With PBEsol, we obtain for tetragonal Ti3MoC2N2 in P4mm, #99 a formation energy from the elements of -1.20 eV/atom. Calculations on rhombohedral Sn6SiS2O6 in R3m, #160 with rVV10 yield a formation energy from the elements of -1.40 eV/atom. With rSCAN, we obtain for Co2GaBiO6 in R3 (remark: not the ground state; doubtful: it includes the strain energy of another functional's geometry) a formation energy from the elements of -1.41 eV/atom. Calculations on hexagonal FeAl2Si in P63/mmc, #194 with PBEsol yield a formation energy from the elements of -0.41 eV/atom. With optB86b-vdW, we obtain for orthorhombic Zr2PtCuAl4 in Amm2, #38 (remark: doubtful: it includes the strain energy of another functional's geometry) a formation energy from the elements of -0.66 eV/atom. Calculations on tetragonal CsNaLi2Te2 in P4mm, #99 with r²SCAN yield a formation energy from the elements of -1.20 eV/atom. With vdW-DF-C09, we obtain for Na2Al2PoTe3 in Fmm2 a formation energy from the elements of -0.65 eV/atom. Calculations on monoclinic Mo2SSeTe2 in Pm, #6 with rSCAN (remark: doubtful: it includes the strain energy of another functional's geometry) yield a formation energy from the elements of -0.49 eV/atom. With r²SCAN, we obtain for trigonal Mg2CdZn3O6 in P3m1, #156 a formation energy from the elements of -1.94 eV/atom. Calculations on tetragonal YRu2GeP in I4mm, #107 with AM05 yield a formation energy from the elements of -0.92 eV/atom. With BEEF-vdW, we obtain for LaAlF6 in Fm-3m a formation energy from the elements of -3.95 eV/atom. With MS-B86bl, we obtain for SrMg2Zn2 in I4/mmm a formation energy from the elements of -0.16 eV/atom.